MnZn₂ [Pmn2₁] by r²SCAN -> net moment 0.00 μB per atom
AlCrRh₄Ga₂ [P4/mmm] by r²SCAN -> net moment 0.00 μB per atom
CmO₂ [Fm3̄m], -1.5% equibiaxial strain in (111), other strain components zero by HSE06 -> net moment 2.00 μB per atom
Ce₂O₂S [P3̄m1], biaxially strained by +2% in the (0001) plane by PBEsol (remark: doubtful: the smearing may have much effect on the result) -> net moment 0.40 μB per atom